| formula | space group | method | density of states at the Fermi energy [per eV per atom] |
|---|---|---|---|
| PuAl4 | Imma | r2SCAN | 0.67 |
| BaMg2InSn | P4/nmm | r2SCAN | 0.31 |
| Ti3MoIr2 | No. 123 | r2SCAN | 0.65 |
| CsCo2P2 | No. 139 | r2SCAN | 0.36 |
| La2Pd4GaAl | P-3m1 | r2SCAN | 0.50 |
| HfPd5As | No. 123 | r2SCAN | 0.39 |
| La6Mg23Te | Fm-3m | r2SCAN | 0.60 |
| Ba2Pt6GaP | No. 166 | r2SCAN | 0.39 |
| Sc3Ir5B2 | No. 127 | r2SCAN | 0.14 |
| La2MgRh2 | P4/mbm | r2SCAN | 0.29 |
| Mg2CuZn3 | No. 166 | r2SCAN | 0.22 |
| Mg6Ga10Al | P-31m | r2SCAN | 0.37 |
| Ba5Rh2Ag | No. 140 | r2SCAN | 0.81 |
| TaIr2 | No. 12 | r2SCAN | 0.61 |
| AgNb2Te4 | No. 6 | r2SCAN+rVV10 | 0.43 |
| Cr3GaN | No. 115 | r2SCAN | 0.48 |